Computed values

Calculations on the first transition state in the aqueous cleavage of the Ti-O bond of Ti(OH)3-OTi(OH)3 (a cluster model of TiO2) by HF (1 further explicit water, etchant at 1 mol/L, a path on which the metal first binds the new group; at this point: Ti-F forms and H transfer) with B3LYP-D4/C-PCM yield a Ti-O distance (bond to the leaving group) of 1.837 Å, a magnitude of the imaginary frequency of 81 cm-1, a Ti-F distance (forming bond) of 2.739 Å and an angle between the forming bond and the bond to the leaving group of 80 degrees.

Calculations on the first intermediate in the aqueous cleavage of the Ti-O bond of Ti(OSiH3)2(OH)-OSiH3 (a cluster model of a silicate of Ti) by H3PO4 (3 further explicit waters, etchant at 1 mol/L, a path on which the metal first binds the new group; at this point: with the bond whole and a new group other than water on the metal) with B3LYP-D4/C-PCM yield a Ti-O distance (bond to the leaving group) of 1.830 Å.

With B3LYP-D4/C-PCM, we obtain for the transition state of neutral hydrolysis of the Ti-O bond in Ti(OH)3-OTi(OH)3 (TiO2 cluster) in aqueous solution (6 further explicit waters, in pure water, hydrolysis; at this point: Ti-O breaks) a Ti-O distance (bond to the leaving group) of 2.991 Å and a magnitude of the imaginary frequency of 37 cm-1.